Computed values

Within HSE, trigonal PbCdMnF6 (space group P-31c) is found to have a sizes of the largest moments within atomic spheres (Mn) of 4.28 μB.
orthorhombic BiMn2O5 (space group Pbam) was studied in HSE, where its sizes of the largest moments within atomic spheres (Mn) equals 3.30 μB.
triclinic Sr12Co10O27 (space group P1) was studied in HSE, where its sizes of the largest moments within atomic spheres (Co) equals 2.70 μB and its sizes of the largest moments within atomic spheres (O) equals 0.23 μB.
triclinic BeSc6Br10 (space group P-1) was studied in HSE, where its sizes of the largest moments within atomic spheres (Sc) equals 0.20 μB.